Calculated properties

Task: estimate the DFT (PBEsol) result for Ba4SnTe3S12 (Pm).
Answer: E_form -0.97 eV per atom

Q: What does r2SCAN+SOC give for the (1 0 0) face of TiPdAu (I4mm) (d_slab = 8.3 Å)?
A: The surface energy γ is 2.25 J/m^2.

Task: estimate the SOGGA result for ordered BaZnGe0.5Si0.5 (P-6m2).
Answer: DOS within ~0.4 eV of EF 0.423 states/eV per atom

Task: estimate the r2SCAN meta-GGA result for Li2PbS2Se (Cmc21).
Answer: electron band mass 0.79 mₑ

Task: estimate the DFT (PBEsol) result for a (100)-oriented film of Ba2MgF6 (around 8 Å in thickness, indices relative to the ordered structure's axes, outermost F exchanged for Cl).
Answer: ionization potential 7.14 eV

Q: What does DFT-LDA give for a substitutional Se impurity at the Te site (SeTe) (site 5 of 6) in Mg2Cd5STe6 (Cm) (1 out of 12) (remark: doubtful: it includes the strain energy of another functional's geometry)?
A: The substitutional energy is -0.37 eV.

Task: estimate the r2SCAN meta-GGA result for a neutral missing At atom (VAt) in Cs2NaLuAt6 (Fm-3m) (30 atoms per supercell).
Answer: total spin magnetic moment of the cell 1 μ_B and maximum local spin moment 0.161 μ_B

Q: What does PET-MAD-S 1.6 (machine-learned potential) give for a neutral Pd vacancy (site 3 of 5) in LaY3Pd12 (P4/mmm) (32-atom cell, from the pure elements)?
A: The defect formation enthalpy ΔHf is 1.88 eV.

Task: estimate the r2SCAN meta-GGA result for the (1 0 0) face of RaSr2F6 (I4/mmm) (d_slab = 6.3 Å).
Answer: calculated smallest valence-to-conduction band gap at the same k-point 5.878 eV

Task: estimate the PBEsol+DMFT result for VFeMo6B8 (Cm).
Answer: maximum PM-phase persistent d-shell moment 1.005 μ_B, maximum instantaneous local moment of a d shell 1.980 μ_B and m*/m_band 1.469

Q: What does HSE06 hybrid DFT give for a substitutional Sn impurity at the Si site (SnSi) (6-fold site) in HfGe2Si3N8 (C2/m) (1 out of 6)?
A: The calculated maximum gap around the Fermi energy is 2.414 eV and the calculated occupied-unoccupied gap is 2.414 eV.

Task: estimate the vdW-DF-cx result for Y substituting for W in W2B (I4/mcm) (1 in 16).
Answer: DOS within ~0.4 eV of EF 0.513 states/eV per atom

Q: What does vdW-DF-cx give for BaMg2Si2 (I4/mmm)?
A: The DOS within ~0.2 eV of EF is 0.287 states/eV per atom.

Task: estimate the SOGGA result for ordered Sn0.375Si0.625 (Fmm2).
Answer: calculated occupied-unoccupied gap 0.000 eV

Q: What does PET-MAD-S 1.6 (machine-learned potential) give for ZrTi2Ir2RhIn3 (Amm2)?
A: The volume per atom is 17.5 Å^3/atom.

Task: estimate the r2SCAN meta-GGA result for a substitutional Sr impurity at the Ti site (SrTi) in hexagonal TiB2 (1 out of 8).
Answer: DOS within ~0.4 eV of EF 0.179 states/eV per atom